{"compound": "GaAlAs2 (P-4m2) with Si on 12.5% of the Ga sites (1.4×10²¹ cm⁻³)", "system": "ordered alloy, periodic array of neutral dopants, at the undoped r2SCAN lattice, no spin-orbit coupling", "method": "r²SCAN", "remark": "the same calculation in HSE06 missed its lab check", "optical effective mass along c (undoped host with as many electrons in rigid bands) [m_e]": 0.409, "optical effective mass perpendicular to c (undoped host with as many electrons in rigid bands) [m_e]": 0.348}